Relaxed structures from a DFT study of the gas-phase ligand exchange IrCl3 + SiH2Cl2 → IrHCl2 + SiHCl3

They can include metastable forms and fragments. Learned potentials proposed many of the starting structures.

The products' complex (5 Cl, 2 H, 1 Ir and 1 Si atoms, triplet), relaxed in ωB97X-D3(BJ):
9
pbc="F F F"
Ir 1.324 0.501 0.781
Cl 1.248 -1.695 1.321
Cl 1.371 2.743 0.73
Cl 0.273 0.09 -1.709
Cl -1.411 0.594 1.044
Si -1.37 -0.543 -0.654
H -1.265 -1.965 -0.342
H 2.85 0.426 0.572
Cl -3.02 -0.151 -1.744

An intermediate (5 Cl, 2 H, 1 Ir and 1 Si atoms, triplet), relaxed in ωB97X-D3(BJ):
9
pbc="F F F"
Ir -0.924 -0.789 0.365
Cl 0.172 -1.017 2.31
Cl 0.063 -2.407 -0.889
Cl -2.788 -0.374 -0.798
Cl 1.107 2.238 0.923
Si 0.866 0.597 -0.248
H 2.097 -0.195 -0.2
H -1.053 0.752 0.676
Cl 0.46 1.195 -2.138

An intermediate (5 Cl, 2 H, 1 Ir and 1 Si atoms, triplet), relaxed in ωB97X-D3(BJ):
9
pbc="F F F"
Ir -0.736 -0.954 0.079
Cl 0.065 -1.299 2.096
Cl -2.886 -1.463 0.588
Cl -1.186 -0.532 -2.053
Cl -0.408 2.414 0.504
Si 0.763 0.898 -0.176
H 1.139 1.156 -1.569
H 0.794 -1.051 -0.415
Cl 2.456 0.833 0.944
